formula, system, functional, remark, result
InGaZnO4 in the amorphous phase, "In atom (bonded to 5 O; 3.88 Å from the defect) at an O vacancy (charge 0; the missing O was bonded to 1 Ga and 3 Zn; nearest metals Zn at 1.7 Å, Zn at 1.8 Å, Ga at 1.8 Å, Zn at 2.6 Å and In at 3.4 Å)", DFT-r2SCAN, "such values missed their lab check, which had only other elements; a learned potential made the glass", quadrupole coupling C_Q of ¹¹⁵In 256 MHz; field-gradient asymmetry η 0.22
Cl–Si(100)(2×1) with one Si–Cl bond per dimer atom, "C atom (in C4H12HfO4; bonded to 3 H and O; one of 4 alike) of reacted Hf(OMe)4 (turned into C4H12Cl2HfO4 (with Cl2 from the slab, on Si)), at a coverage of 0.85/nm²", r2SCAN on r2SCAN+rVV10 geometries, other products may be lower, "Bader charge of C (ground state) 0.54 e; Bader charge of C (with the core hole, counting its charge) -0.51 e; adsorbate's gain of Bader electrons with the core hole (which overstates the charge transfer) 0.15; range of the initial-state C 1s shifts over the like atoms (highest less lowest) 0.53 eV"